Calculated properties

crystal  space group  case  functional  average screening-induced shift of the scandium 2p3/2 level [eV]
N27Sc26Zn  Fm-3m  element: Sc  r²SCAN  1.48
N8Sc7Zn  Fm-3m  element: Sc  r²SCAN  1.46